Computed values

DFT (PBEsol) predicts that cubic V2MoRu [Fm-3m] (at 6 GPa) (remark: doubtful) has a mean Fermi velocity ⟨vF⟩ of 3.224 10⁵ m/s.
DFT (PBEsol) gives L12 LuAl3 [Pm-3m] (+2% equibiaxial strain in (001), other strain components zero) (remark: doubtful) a mean Fermi velocity ⟨vF⟩ of 6.733 10⁵ m/s.